{"formula": "La2OSeF2", "sg": "P63/m, #176", "xc": "r2SCAN meta-GGA", "volume [Å^3/atom]": 19.1}
{"formula": "Ce4Mg7Ge6", "sg": "C2/m", "xc": "r2SCAN meta-GGA", "volume [Å^3/atom]": 23.3}
{"formula": "CuAlTiS4", "sg": "Imma, #74", "xc": "r2SCAN meta-GGA", "volume [Å^3/atom]": 17.7}
{"formula": "SrCe(AsO4)2", "sg": "I-4, #82", "xc": "r2SCAN meta-GGA", "volume [Å^3/atom]": 12.7}
{"formula": "NbW3", "sg": "Immm, #71", "xc": "r2SCAN meta-GGA", "volume [Å^3/atom]": 16.3}
{"formula": "Zr2W4Zn3C3", "sg": "C2/c, #15", "xc": "r2SCAN meta-GGA", "volume [Å^3/atom]": 13.9}
{"formula": "Na2ZrTe2Se", "sg": "C2/m, #12", "xc": "r2SCAN+rVV10", "volume [Å^3/atom]": 27.4}
{"formula": "Rb2AlHF4", "sg": "P4/mmm, #123", "xc": "r2SCAN meta-GGA", "volume [Å^3/atom]": 17.7}